Simulation summary

Zr5AlSn2 (I4/mcm) (wavelength: 633, thickness: 10) was studied in PBEsol, where its redness a* less yellowness b* equals -0.9.